First-principles data

* hexagonal La3MgAlS7 [P6_3, hexagonal]: r²SCAN volume 23.2 Å3/atom
* Sr3MgPdO6 [R-3c], at 600 K: r²SCAN upper cut-off frequency enclosing 50% of the integrated spectral thermal conductivity κ(ω) for 100 nm grains 84 cm⁻¹, upper cut-off frequency enclosing 90% of the integrated spectral thermal conductivity κ(ω) for 100 nm grains 234 cm⁻¹